DFT results

compound, space group, system, functional, remark, result
gaseous ZrF2(NMe2)2⁺, -, "doublet, cation of: bis(dimethylamido)difluorozirconium", ωB97X-D3(BJ), -, Hirshfeld partial charge on zirconium 0.95 e; net charge on each F atom from Hirshfeld population analysis -0.25 e; lowest charge on any dimethylamino ligand from Hirshfeld population analysis 0.11 e; most positive Hirshfeld partial charge on a single N(CH3)2 ligand 0.45 e; Hirshfeld atomic spin population of zirconium -0.04; per-atom F Hirshfeld spin population 0.00
CaPd5, P6/mmm, -, r2SCAN, not checked against measurements, "λep 0.421; transport e-ph coupling strength in the a direction, λtr,a 0.422; transport electron-phonon coupling constant λtr along c 0.474; Allen-Dynes logarithmic average phonon frequency 10.4 meV"
gaseous TaF5(OH2)⁻, -, "doublet, anion of: aquapentafluorotantalum", ωB97X-D3(BJ), -, maximum Hirshfeld spin population ρs(F) 0.06; Hirshfeld spin population on the aqua ligand 0.03
hexagonal boron nitride, -, C interstitial, HSE06, a lower state may be missing; this method missed its lab check, q_max (stable charge states) 2 e; q_min (lowest stable charge state) -2 e
surface step CHOH(ads) → HCO(ads) + H(ads) on CsCl-structured RuSi(110) with mixed Ru/Si termination, -, -, r²SCAN+rVV10//rev-vdW-DF2, the same calculation in rev-vdW-DF2 missed its lab check, forward activation barrier from the adsorbed reactant 0.67 eV
monoclinic hafnium oxide, "P2_1/c, monoclinic", "oxygen divacancy, charge 0, on the O site with 4 Hf at 2.14 to 2.25 Å, atom: Hf with 5 O at 2.04 to 2.21 Å, 2.2 Å from the defect", PBEsol ΔSCF on r²SCAN geometries, "such values missed their lab check, which had only other elements; the frozen core may make Hf's shifts 10 to 20% too large", Hf 4f binding energy shift with respect to the pristine bulk -0.87 eV
gas-phase ion-pair formation e⁻ + ZnMe(NHtBu) → Zn(NHtBu)⁺ + CH3⁻ + e⁻, -, -, B2GP-PLYP-D3(BJ)//ωB97X-D3(BJ), not checked against measurements, 0 K thermochemical threshold energy 10.53 eV
Ru2Al3, "I4/mmm, tetragonal", missing Al atom, r²SCAN + transition-state theory with r²SCAN vibrations, this method missed its lab check on diffusion in compounds; uses lower magnetic states in which it wasn't relaxed, log10 of the defect diffusivity in the basal plane in cm²/s at 300 °C -10.3
"clean Si(001)-2×1, strained by −3.0% in its plane", -, "reaction As (second layer) + Si (top layer) → As (top layer) + Si (second layer) (direct exchange between the top two layers; the two bonded atoms swap places directly, with no adatom or vacancy to help), 2.22 nm² cell", RPBE//r²SCAN+rVV10, not checked against measurements; a bare dimer is flat rather than buckled in some state, "reaction barrier 0.81 eV; energy barrier of the reverse step 1.76 eV; overall barrier height, largest energy difference between any state and a later, higher one 0.87 eV"
the gas-phase dissociative ionization e⁻ + Si(O)MeF → SiOF⁺ + CH3 + 2 e⁻, -, -, CCSD(T)//ωB97X-D3(BJ), not checked against measurements, 0 K thermochemical threshold energy 13.78 eV
the gas-phase dissociative electron attachment e⁻ + GaF3(py) → GaF2(py) + F⁻, -, py: pyridine, r²SCAN-D4//ωB97X-D3(BJ), not checked against measurements, 0 K thermochemical threshold energy 2.28 eV
gas-phase dissociation MoO2Cl(OEt)⁻ → MoO2(OEt)⁻ + Cl, -, -, ωB97M-V//ωB97X-D3(BJ), not checked against measurements, dissociation energy (T = 0 K) 4.37 eV
reaction Al(C2H5)2(MeCp)* → Al(C2H5)2* + (MeCp)* on Al/Sc-terminated Al3Sc(111), -, -, rev-vdW-DF2, this method missed its lab check, forward activation barrier from the adsorbed reactant 0.15 eV; saddle-point energy with respect to the gaseous reactant -1.52 eV
the first intermediate in the aqueous cleavage of the Si-Ge bond of Si(GeH3)3-GeH3 (a cluster model of SiGe) by OH⁻, -, "3 further explicit waters, etchant at 1 mol/L, associative path; at this point: adduct", ωB97M-V/SMD//B3LYP-D4, -, Si-Ge WBO (bond to leaving group) 0.40; IAO charge on the central Si atom 0.47 e; q_IAO(leaving Ge) -0.22 e; Wiberg bond index (WBI) for the new Si-O bond 0.50
"Ge(100)-(2×1), with one H on each dimer atom", -, "band of the Ge-H stretch of GeH bonded to three Ge (one mode per cell) at the reacting site before the step Ge-H* + HfCl4 → Ge-Cl* + HfHCl3, 1.3 nm² cell", PBEsol, -, harmonic frequency 1997 cm⁻¹
bare TiN(100), -, "reaction [C4H9O3P]H* + RuCp2 → [C4H9O3P]Ru(C5H5)* + CpH (RuCp2 = bis(cyclopentadienyl)ruthenium) at a full inhibitor layer of butylphosphonic acid (bound by BuPO3H2 → PC4H10O3* + ½ H2; 5.6 per nm²), less one molecule per cell,, 1.78 nm² cell", r²SCAN+rVV10, -, "dTS(H–C), reacting atoms 1.31 Å; dTS(Ru–O), reacting atoms 4.01 Å; dTS(O–H), reacting atoms 1.40 Å; reacting Ru-C distance at the transition state, shortest of 5 2.14 Å; reacting Ru-C distance at the transition state, longest of 5 2.36 Å"
the reaction CH3N(CH2)CH2O* + O* → CH3N(CH2)CHO* + OH* on Cu(111), -, -, RPBE//rev-vdW-DF2, -, activation energy Ea (reference: reactants adsorbed separately) 0.38 eV
"wurtzite GaN alloyed with Ca and Ta at 4.17% and 2.08% of the cation sites, respectively", -, "stress-free, one quasi-random Ga45Ca2TaN48 cell, single domain", r²SCAN+rVV10, this method missed its lab check, "piezoelectric coefficient d33 3.4 pm/V; piezoelectric coefficient d31 -1.7 pm/V; piezoelectric coefficient d15 -3.5 pm/V; film piezoelectric modulus d33,f under substrate clamping, along c 2.43 pm/V"
gaseous Ge(NH2)3, -, name: triamidogermanium, ωB97M-V without VV10//ωB97X-D3(BJ), not checked against measurements, static isotropic electronic polarizability α_iso 9.92 Å3
aqueous Si–N hydrolysis of the Si(NH2)2F-NHSiH3 cluster model of SiN_x with water as the attacking species, -, "3 further explicit waters, in pure water, associative path", PBE0-D3(BJ)/SMD//B3LYP-D4, "this method missed its lab check; in ωB97M-V/SMD it lies below a neighboring minimum, so is no barrier from that side", "fourth transition-state free energy with respect to infinitely separated reactants (hydrogen transfer, 25 °C) 16.3 kJ/mol"
zinc-blende GeSi, F-43m, "interstitial W, ordered model, neutral, 1e20 defects/cm³", PBEsol (partly with r²SCAN force constants) + T-matrix and Boltzmann transport, "the same calculation in r2SCAN missed its lab check; from a small supercell, whose images affect the defect strongly; the real, disordered material conducts heat much less well; the force constants are rough", "κL (300 K, massless defect, IFC perturbation only) 49.3 W/m·K"
diamond cubic silicon, -, "complex of a Fe interstitial and a substitutional Zn impurity, charge 0, spin 2, about Cs symmetry, nucleus: Si with 3 Si at 2.35 to 2.39 Å, 1 Zn at 2.47 Å and 1 Fe at 2.56 Å, 2.56 Å from the atom with the most spin, mean of 2 alike", PBEsol on HSE06 geometries, the isotropic part lacks core polarization, isotropic ²⁹Si hyperfine parameter A_iso -11.6 MHz; ²⁹Si anisotropic hyperfine parameter b (with A∥ = a + 2b) -4.06 MHz
the gas-phase dissociative ionization e⁻ + GeCl3(NEt2) → GeCl3⁺ + NEt2 + 2 e⁻, -, -, r²SCAN-D4//ωB97X-D3(BJ), not checked against measurements, 0 K thermochemical threshold energy 11.31 eV
disilicon dinitride oxide, -, "O primary knock-on atom (PKA), sinoite structure, axes c < b < a, bonded to 2 Si, 200-atom cell at 0 K, kicked along [0.34 -0.12 -1], 70° from pointing at a bonded neighbour, on a line that passes 0.9 Å from the N atom 3.4 Å ahead, one trajectory after a recoil of 10.9 eV", r²SCAN molecular dynamics, -, PKA displacement at t = 29.07 fs 2.06 Å; PKA displacement at t = 41.29 fs 2.29 Å; PKA displacement at t = 62.34 fs 2.42 Å; PKA displacement at t = 93.92 fs 2.30 Å; PKA displacement at t = 139.53 fs 2.18 Å; PKA displacement at t = 209.71 fs 2.21 Å
gaseous tetraethoxohafnium (Hf(OEt)4), -, "Hf atom (bonded to 4 O), isolated molecule", r²SCAN on r²SCAN+rVV10 geometries, -, "Q_Bader of Hf (ground state) 2.56 e; Bader charge on Hf in the core-hole state, including the charge of the hole 2.70 e"
c-indium oxide, -, "S atom occupying an O lattice site, neutral, 1e20 defects/cm³", PBEsol (partly with r²SCAN force constants) + T-matrix and Boltzmann transport, the same calculation in r2SCAN missed its lab check, average inverse relaxation time for phonon-defect scattering at 0.5 THz 0.023 ns⁻¹; average inverse relaxation time for phonon-defect scattering at 1 THz 0.38 ns⁻¹; average inverse relaxation time for phonon-defect scattering at 1.5 THz 2.4 ns⁻¹; average inverse relaxation time for phonon-defect scattering at 2 THz 15 ns⁻¹; average inverse relaxation time for phonon-defect scattering at 3 THz 52 ns⁻¹; average inverse relaxation time for phonon-defect scattering at 4 THz 54 ns⁻¹
ionizing collision of an electron with a free GaHI molecule producing GaH + I⁺ + 2e, -, -, PBE0-D3(BJ)//ωB97X-D3(BJ), not checked against measurements, 0 K thermochemical threshold energy 12.23 eV
V_O in a-In-Ga-Zn-O (In:Ga:Zn = 5:1:6), -, "162-atom sample no. 6, Fermi level at the conduction band minimum, against ½O2", HSE06, a learned potential made the glass; not checked against measurements, "formation energy of the energetically most favourable site, charge +2 2.14 eV; formation energy of the energetically most favourable site, charge 0 2.45 eV"
"thermal ALD, film: NbSi2, starting surface: NbSi2(10-12), Si-terminated, pulse sequence: NbBr5, Si2H6", -, "doses: 10 Pa for 2 s then 100 Pa for 10 s, with 5 s purges", a mean-field microkinetic model on r²SCAN+rVV10//rev-vdW-DF2 (worse than guessing on published processes), "this model missed its lab check; some by-products' volatility is assumed; saturation is unsure, as dense layers rebuild the surface; no growth of NbSi2; that may be false, as this functional puts deposition too far uphill", net areal density of Nb atoms added per cycle at 100 °C 0.00 atoms/nm²; net areal density of Si atoms added per cycle at 100 °C 0.00 atoms/nm²
bare Ru(0001), -, "reaction [C2H3O2]* + RuCpEt(CO)2 → [C2H3O2]Ru(C5H5)Et(CO)* + CO (RuCpEt(CO)2 = dicarbonyl(cyclopentadienyl)(ethyl)ruthenium) at a full inhibitor layer of acetic acid (bound by AcOH → C2H3O2* + ½ H2; 7.6 per nm²), less one molecule per cell,, 1.57 nm² cell", r²SCAN+rVV10, "not checked against measurements; from a constrained structure, not a true saddle", transition-state energy relative to the separated reactants 2.43 eV; activation energy Ea referenced to the adsorbed state 2.95 eV
isolated neutral He–W atom pair, -, "lowest electronic state found, the interaction energy over the bare nuclei's repulsion", scalar-relativistic r²SCAN, not checked against measurements, screening function Φ(R = 0.1 Å) 0.429; screening function Φ(R = 0.125 Å) 0.367; screening function Φ(R = 0.15 Å) 0.315; screening function Φ(R = 0.2 Å) 0.233; screening function Φ(R = 0.25 Å) 0.177; screening function Φ(R = 0.3 Å) 0.138
dissociative ionization of gaseous MoH(CO)3 to MoH(CO)2⁺ + CO + 2e⁻ by electron impact, -, -, r²SCAN-D4//ωB97X-D3(BJ), not checked against measurements; a ground state's spin is unsure, 0 K thermochemical threshold energy 9.38 eV